Computed values

According to SevenNet-l3i5 (machine-learned potential), Nb<sub>2</sub>Se<sub>5</sub> [I4/mmm] has an average volume per atom of 43 Å³ per atom.